Computed values

HSE06 ΔSCF on r2SCAN+rVV10 geometries gives a C atom (in CH3; bonded to 3 H, and to C of the surface) of reacted InMe3 (split into CH3In (on C and Si), CH3 (on Si) and CH3 (on C)) on clean 4H-SiC(11-20) surface (θ = 0.93 nm⁻²) (remark: its lab check passed, but had no case like this; other products may be lower) a core-level C 1s binding energy (from the vacuum level of the adsorbate-free surface, calibrated to one measured line) of 289.95 eV and a core-level C 1s binding-energy shift (relative to the substrate's own line) of 2.06 eV.

PBEsol ΔSCF on r2SCAN+rVV10 geometries predicts that a C atom (bonded to 2 C and Co, and to Ge of the surface) of intact adsorbed dicobalt hexacarbonyl tert-butylacetylene on clean Ge(100)-p(2×2) with buckled dimers (θ = 0.78 nm⁻²) (remark: its lab check passed, but had no case like this; partly dissociated, with a bond stretched by over 18%) has a core-level C 1s binding energy (from the vacuum level of the adsorbate-free surface, calibrated to one measured line) of 288.81 eV.

r2SCAN ΔSCF on r2SCAN+rVV10 geometries predicts that a C atom (in a molecule with no bond to the surface; bonded to 2 C and 2 Co) of intact adsorbed dicobalt hexacarbonyl tert-butylacetylene on hydroxyl-terminated α-Al2O3(0001) at a bridging OH coverage of 15.3 nm⁻² (θ = 0.73 nm⁻²) (remark: its lab check passed, but had no case like this) has a core-level C 1s binding energy (from the vacuum level of the adsorbate-free surface, calibrated to one measured line) of 289.41 eV.

r2SCAN ΔSCF on r2SCAN+rVV10 geometries gives a C atom (bonded to 3 H and Si; one of 2 alike) of intact adsorbed SiMe2Cl2 on clean NiSi(010) surface (indexed in Pnma with b as the shortest axis) (θ = 0.89 nm⁻²) (remark: its lab check passed, but had no case like this; the thin slab distorts; the surface is metastable, as it has a lower form; at best metastable, as a reacted form is lower; the hole is probably overscreened in this small cell) a core-level C 1s binding energy (from the Fermi level, calibrated to one measured line) of 284.99 eV.

PBEsol ΔSCF on r2SCAN+rVV10 geometries predicts that a C atom (in a molecule with no bond to the surface; bonded to 3 H and N) of intact adsorbed HNEtMe on amorphous SiO2 surface at a coverage of 4.1 OH per nm² (θ = 0.69 nm⁻²) (remark: its lab check passed, but had no case like this; one small patch, and a learned potential made the glass; the surface is metastable, as it has a lower form; at best metastable, as a reacted form is lower) has a core-level C 1s binding energy (from the vacuum level of the adsorbate-free surface, calibrated to one measured line) of 291.36 eV.

PBEsol ΔSCF on r2SCAN+rVV10 geometries predicts that a C atom (bonded to O and 2 C) of intact adsorbed hexafluoroacetylacetone (enol) on fluorinated monoclinic HfO2(001), with 7.6 bridging F per nm² (coverage 0.95 per nm²) (remark: its lab check passed, but had no case like this; one of several forms of this termination; the surface is metastable, as it has a lower form; at best metastable, as a reacted form is lower) has a core-level C 1s binding energy (from the vacuum level of the adsorbate-free surface, calibrated to one measured line) of 292.27 eV.

RPBE ΔSCF on r2SCAN+rVV10 geometries gives a C atom (bonded to H, 2 C and Mo, and to Ru of the surface; C-C 1.43 Å, C-Mo 2.38 Å, C-surface Ru 2.49 Å) of intact adsorbed Mo(C6H6)2 on adsorbate-free Ru (0001) facet (θ = 0.99 nm⁻²) (remark: its lab check passed, but had no case like this; partly dissociated, with a bond stretched by over 18%; at best metastable, as a reacted form is lower) a core-level C 1s binding energy (from the Fermi level, calibrated to one measured line) of 284.60 eV.

r2SCAN ΔSCF on r2SCAN+rVV10 geometries gives a C atom (in C5HF6O2; bonded to 3 F and C; one of 2 alike) of reacted hexafluoroacetylacetone (enol) (split into C5HF6O2 (on Y) and H (on O)) on hydroxylated (111)-oriented slab of bixbyite Y2O3 with 3.1 bridged OH groups per nm² (θ = 0.52 nm⁻²) (remark: its lab check passed, but had no case like this; other products may be lower; less sure, as electrons probably drifted into a level that the hole pulls down) a core-level C 1s binding energy (from the vacuum level of the adsorbate-free surface, calibrated to one measured line) of 296.90 eV.

r2SCAN ΔSCF on r2SCAN+rVV10 geometries gives a C atom (bonded to 2 H and 2 C) of intact adsorbed EtCOOH on hydroxylated (001) face of anatase-phase TiO2 bearing 4.7 terminal OH groups per square nanometer (θ = 0.78 nm⁻²) (remark: the real surface's full reconstruction is left out) a core-level C 1s binding energy (from the vacuum level of the adsorbate-free surface, calibrated to one measured line) of 290.92 eV.

r2SCAN ΔSCF on r2SCAN+rVV10 geometries predicts that a C atom (bonded to H, O and 2 C; C-O 1.44 Å, C-C 1.51 Å; one of 3 alike) of intact adsorbed Ti(OiPr)4 on adsorbate-free Cu (111) facet (θ = 0.67 nm⁻²) (remark: its lab check passed, but had no case like this) has a core-level C 1s binding energy (from the Fermi level, calibrated to one measured line) of 286.45 eV.

r2SCAN ΔSCF on r2SCAN+rVV10 geometries gives a C atom (bonded to O and Co; one of 2 alike) of intact adsorbed dicobalt hexacarbonyl tert-butylacetylene on adsorbate-free Ir (111) facet (θ = 0.63 nm⁻²) (remark: its lab check passed, but had no case like this; partly dissociated, with a bond stretched by over 18%; at best metastable, as a reacted form is lower) a core-level C 1s binding energy (from the Fermi level, calibrated to one measured line) of 285.77 eV.

PBEsol ΔSCF on r2SCAN+rVV10 geometries gives a C atom (in C6H17HfN2O; bonded to 2 H, N and C; C-N 1.49 Å, C-C 1.52 Å) of the adsorbed product of the step O-Hf(NEtMe)3* + H2O → O-Hf(NEtMe)2(OH)* + HNEtMe (earlier: Hf(NEtMe)4 binds at O-H and loses NEtMe as HNEtMe) on amorphous InGaZnO4 surface at a coverage of 6.9 OH per nm² (θ = 0.86 nm⁻²) (remark: its lab check passed, but had no case like this; one small patch, and a learned potential made the glass; the surface is metastable, as it has a lower form; the product may have lower forms) a core-level C 1s binding energy (from the vacuum level of the adsorbate-free surface, calibrated to one measured line) of 290.15 eV.

r2SCAN ΔSCF on r2SCAN+rVV10 geometries predicts that a C atom (bonded to 3 H and N; one of 6 alike) of intact adsorbed ZrCp(NMe2)3 on pristine GaAs(110) (θ = 0.74 nm⁻²) (remark: its lab check passed, but had no case like this) has a core-level C 1s binding energy (from the vacuum level of the adsorbate-free surface, calibrated to one measured line) of 290.62 eV.

r2SCAN ΔSCF on r2SCAN+rVV10 geometries gives a C atom (in C2H4; bonded to H and C, and to 3 Ta of the surface) of reacted GaEt3 (split into C2H5Ga (on Ta), C2H5 (on Ta), C2H4 (on Ta) and H (on Ta)) on adsorbate-free Ta (110) facet (θ = 0.81 nm⁻²) (remark: its lab check passed, but had no case like this; other products may be lower) a core-level C 1s binding energy (from the Fermi level, calibrated to one measured line) of 283.47 eV.

PBEsol ΔSCF on r2SCAN+rVV10 geometries predicts that a C atom (bonded to 2 H, C and Ga; one of 2 alike) of intact adsorbed GaEt3 on pristine AlN(10-10) (θ = 1.08 nm⁻²) (remark: its lab check passed, but had no case like this; at best metastable, as a reacted form is lower) has a core-level C 1s binding energy (from the vacuum level of the adsorbate-free surface, calibrated to one measured line) of 288.93 eV.

r2SCAN ΔSCF on r2SCAN+rVV10 geometries predicts that a C atom (in C12H9Co2O6; bonded to 3 H and C; one of 3 alike) of reacted dicobalt hexacarbonyl tert-butylacetylene (split into C12H9Co2O6 (on N and Si) and H (on N)) on bare (0001) face of beta-Si3N4 (θ = 0.67 nm⁻²) (remark: its lab check passed, but had no case like this; the surface is metastable, as it has a lower form; other products may be lower) has a core-level C 1s binding energy (from the vacuum level of the adsorbate-free surface, calibrated to one measured line) of 289.86 eV.

PBEsol ΔSCF on r2SCAN+rVV10 geometries gives a C atom (bonded to 2 H and O, and to Ti of the surface) of intact adsorbed HCHO on pristine TiN(100) (θ = 0.86 nm⁻²) (remark: its lab check passed, but had no case like this) a core-level C 1s binding energy (from the Fermi level, calibrated to one measured line) of 284.41 eV.

r2SCAN ΔSCF on r2SCAN+rVV10 geometries predicts that a C atom (in C2H5O; bonded to 2 H, O and C) of reacted EtOH (split into C2H5O (on Zr) and H (on O)) on clean (001)-oriented monoclinic ZrO2 surface (θ = 0.93 nm⁻²) (remark: its lab check passed, but had no case like this; the surface is metastable, as it has a lower form; other products may be lower) has a core-level C 1s binding energy (from the vacuum level of the adsorbate-free surface, calibrated to one measured line) of 291.65 eV.

r2SCAN ΔSCF on r2SCAN+rVV10 geometries gives a C atom (bonded to 2 H, O and C; one of 3 alike) of intact adsorbed (3-aminopropyl)triethoxysilane on adsorbate-free Mo (110) facet (θ = 0.65 nm⁻²) (remark: its lab check passed, but had no case like this) a core-level C 1s binding energy (from the Fermi level, calibrated to one measured line) of 286.64 eV.

r2SCAN ΔSCF on r2SCAN+rVV10 geometries gives a C atom (in C5H7O2; bonded to 3 H and C; one of 2 alike) of reacted acetylacetone (enol) (split into C5H7O2 (on La) and H (on O)) on hydroxyl-terminated hexagonal La2O3(0001) with a surface OH density of 10.0 nm⁻² (θ = 0.83 nm⁻²) (remark: its lab check passed, but had no case like this; one of several forms of this termination; the surface is metastable, as it has a lower form; other products may be lower; a little less sure, as it converged slowly) a core-level C 1s binding energy (from the vacuum level of the adsorbate-free surface, calibrated to one measured line) of 289.15 eV.

PBEsol ΔSCF on r2SCAN+rVV10 geometries predicts that a C atom (in C2H2F3O2; bonded to 3 F and C) of reacted CF3COOH (turned into C2H2F3O2 (with H from the slab, on Si)) on H/Si(111) (1 ML, one H on each top Si) (θ = 0.87 nm⁻²) (remark: other products may be lower) has a core-level C 1s binding energy (from the vacuum level of the adsorbate-free surface, calibrated to one measured line) of 296.83 eV.

PBEsol ΔSCF on r2SCAN+rVV10 geometries gives a C atom (bonded to 3 H and N; one of 2 alike) of intact adsorbed SiMe3(NMe2) on bare In0.5Ga0.5As(110) (coverage 0.69 per nm²) (remark: its lab check passed, but had no case like this; the alloy is an ordered stand-in) a core-level C 1s binding energy (from the vacuum level of the adsorbate-free surface, calibrated to one measured line) of 290.44 eV.

PBEsol ΔSCF on r2SCAN+rVV10 geometries gives a C atom (bonded to 3 H and N; one of 8 alike) of intact adsorbed Hf(NMe2)4 on bare (010) face of beta-Ga2O3 (θ = 0.73 nm⁻²) (remark: its lab check passed, but had no case like this; the surface is metastable, as it has a lower form; partly dissociated, with a bond stretched by over 18%; a bond of the surface opens) a core-level C 1s binding energy (from the vacuum level of the adsorbate-free surface, calibrated to one measured line) of 291.35 eV.

r2SCAN ΔSCF on r2SCAN+rVV10 geometries predicts that a surface C atom (bonded to 3 C, and to Si of the adsorbate; 0.1 Å above the adsorbate-free surface's top heavy atom) beside the adsorbed product of the step C-H* + SiMe3(NMe2) → C-SiMe3* + HNMe2 on diamond(111):H with one H bonded to every top-layer C (θ = 1.14 nm⁻²) (remark: its lab check passed, but had no case like this; the product may have lower forms) has a core-level C 1s binding energy (from the vacuum level of the adsorbate-free surface, calibrated to one measured line) of 288.11 eV, a core-level C 1s binding-energy shift (relative to the substrate's own line) of -0.09 eV, an initial-state part of the C 1s shift (relative to the substrate's own line) of 0.15 eV and a final-state (screening) part of the C 1s shift (relative to the substrate's own line) of -0.24 eV.

r2SCAN ΔSCF on r2SCAN+rVV10 geometries gives a C atom (in C3H9Si; bonded to 3 H and Si; one of 3 alike) of reacted SiMe3Cl (split into C3H9FSi (with F from the slab, with no bond to the surface) and Cl (on Zn)) on fluorinated wurtzite ZnO(0001), with 5.6 bridging F per nm² (θ = 0.92 nm⁻²) (remark: its lab check passed, but had no case like this; the slab has an unscreened polarization field; the slab's own field lowers the top's lines by roughly 0.2 eV against the substrate's; other products may be lower) a core-level C 1s binding energy (from the vacuum level of the adsorbate-free surface, calibrated to one measured line) of 289.89 eV.

RPBE ΔSCF on r2SCAN+rVV10 geometries gives a C atom (bonded to 3 C and Ru) of intact adsorbed Ru(EtCp)2 on adsorbate-free Pd (111) facet (θ = 0.95 nm⁻²) (remark: its lab check passed, but had no case like this; partly dissociated, with a bond stretched by over 18%) a core-level C 1s binding energy (from the Fermi level, calibrated to one measured line) of 284.59 eV.

LAK ΔSCF on r2SCAN geometries gives an added C atom (bonded to 3 Pt at 1.98 to 2.06 Å and 2 Hf at 2.38 to 2.66 Å; 1.3 Å outside the electrode's outer plane) at C on O's site (1.3 Å outside the electrode's outer plane) in a stack of m-HfO2(010) between Pt(111) electrodes (remark: atoms' shifts narrowly missed their lab check; one small model of the interface; atoms move off their sites; the oxide's binding energies are probably too high) a core-level C 1s binding energy (from the Fermi level, calibrated to one measured line) of 283.60 eV.

PBEsol ΔSCF on r2SCAN+rVV10 geometries gives a C atom (in C2H6N; bonded to 3 H and N; one of 2 alike) of the adsorbed product of the step Ti(NMe2)4 → Ti(NMe2)3* + NMe2* on pristine InP(110) (θ = 0.68 nm⁻²) (remark: its lab check passed, but had no case like this; the product may have lower forms) a core-level C 1s binding energy (from the vacuum level of the adsorbate-free surface, calibrated to one measured line) of 289.69 eV.

HSE06 ΔSCF on r2SCAN+rVV10 geometries predicts that a C atom (bonded to 3 H and C) of intact adsorbed acetic acid on amorphous Ta2O5 surface at a coverage of 4.7 OH per nm² (θ = 0.79 nm⁻²) (remark: its lab check passed, but had no case like this; one small patch, and a learned potential made the glass; the surface is metastable, as it has a lower form; at best metastable, as a reacted form is lower) has a core-level C 1s binding energy (from the vacuum level of the adsorbate-free surface, calibrated to one measured line) of 290.57 eV.

RPBE ΔSCF on r2SCAN+rVV10 geometries gives a C atom (bonded to 3 H and S) of intact adsorbed MeSO3H on adsorbate-free W (110) facet (θ = 0.88 nm⁻²) (remark: its lab check passed, but had no case like this; at best metastable, as a reacted form is lower) a core-level C 1s binding energy (from the Fermi level, calibrated to one measured line) of 285.84 eV.

HSE06 ΔSCF on r2SCAN+rVV10 geometries predicts that a C atom (in C2H5Zn; bonded to 3 H and C) of the adsorbed product of the step S-H* + ZnEt2 → S-ZnEt* + C2H6 on zinc-blende ZnS(110), with one H2S for each top Zn, a third of them split into SH and H (coverage 0.82 per nm²) (remark: its lab check passed, but had no case like this; the surface is metastable, as it has a lower form; the product may have lower forms) has a core-level C 1s binding energy (from the vacuum level of the adsorbate-free surface, calibrated to one measured line) of 288.76 eV.

r2SCAN ΔSCF on r2SCAN+rVV10 geometries gives a C atom (in C2H5; bonded to 2 H and C, and to 3 Co of the surface; one of 2 alike) of the adsorbed product of the step ZnEt* → Zn* + Et* (earlier: ZnEt2 dissociates at its bond to Et) on adsorbate-free Co (0001) facet (θ = 1.19 nm⁻²) (remark: its lab check passed, but had no case like this; the product may have lower forms) a core-level C 1s binding energy (from the Fermi level, calibrated to one measured line) of 284.02 eV.